{"compound": "tetragonal Hf5Tl2Te2", "space_group": "I4/mmm, tetragonal", "method": "r²SCAN+rVV10", "bulk modulus K [GPa]": 67}
{"compound": "LaBi3O6", "space_group": "Ia-3", "method": "r²SCAN", "bulk modulus K [GPa]": 111}
{"compound": "cubic NaAc3GeS3", "space_group": "Pm-3m, cubic", "method": "r²SCAN", "bulk modulus K [GPa]": 57}
{"compound": "hexagonal Hf4P3N2", "space_group": "P63/mmc, hexagonal", "method": "r²SCAN", "bulk modulus K [GPa]": 159}
{"compound": "DySF", "space_group": "P4/nmm", "method": "r²SCAN", "bulk modulus K [GPa]": 119}
{"compound": "hexagonal Re2PtN", "space_group": "P-6m2, hexagonal", "method": "r²SCAN", "bulk modulus K [GPa]": 368}
{"compound": "tetragonal Mn15FeV4N20", "space_group": "P-4, tetragonal", "method": "r²SCAN", "bulk modulus K [GPa]": 146}
{"compound": "rhombohedral KLiY2Ge2S6", "space_group": "R-3, rhombohedral", "method": "r²SCAN+rVV10", "bulk modulus K [GPa]": 32}
{"compound": "RbSbTe2", "space_group": "R-3m", "method": "r²SCAN+rVV10", "bulk modulus K [GPa]": 30}
{"compound": "monoclinic Nb5VO15", "space_group": "Cc, monoclinic", "method": "r²SCAN", "bulk modulus K [GPa]": 121}
{"compound": "rhombohedral Hf2NiAl3", "space_group": "R-3m, rhombohedral", "method": "GGA-PBEsol", "bulk modulus K [GPa]": 139}
{"compound": "orthorhombic UNi2Zn3", "space_group": "Imm2, orthorhombic", "method": "r²SCAN", "bulk modulus K [GPa]": 122}
{"compound": "trigonal CsCr6Te8", "space_group": "P-3, trigonal", "method": "GGA-PBEsol", "bulk modulus K [GPa]": 41}
{"compound": "hexagonal BaReO3", "space_group": "P63/mmc, hexagonal", "method": "r²SCAN", "bulk modulus K [GPa]": 157}
{"compound": "Cs2PdI4", "space_group": "P4/mmm", "method": "r²SCAN+rVV10", "bulk modulus K [GPa]": 10}
{"compound": "Ba8SnO6", "space_group": "Cmcm", "method": "r²SCAN", "bulk modulus K [GPa]": 47}
{"compound": "La3BiN", "space_group": "Cmcm", "method": "r²SCAN+rVV10", "bulk modulus K [GPa]": 57}
{"compound": "monoclinic Mn2CrSbO6", "space_group": "P21, monoclinic", "method": "r²SCAN+U", "bulk modulus K [GPa]": 154}
{"compound": "cubic Fe7Co9", "space_group": "Pm-3m, cubic", "method": "r²SCAN", "bulk modulus K [GPa]": 201}
{"compound": "orthorhombic Sc3HfCN4", "space_group": "Cmmm, orthorhombic", "method": "r²SCAN", "bulk modulus K [GPa]": 151}
{"compound": "cubic LiNi12In28", "space_group": "Pm-3m, cubic", "method": "r²SCAN", "bulk modulus K [GPa]": 87}
{"compound": "Zn2Mn3O8", "space_group": "R-3m", "method": "r²SCAN+U", "bulk modulus K [GPa]": 155}
{"compound": "hexagonal Ba3Ga2C12", "space_group": "P-6m2, hexagonal", "method": "r²SCAN+rVV10", "bulk modulus K [GPa]": 120}
{"compound": "monoclinic RbTm5S8", "space_group": "C2/m, monoclinic", "method": "r²SCAN+rVV10", "bulk modulus K [GPa]": 47}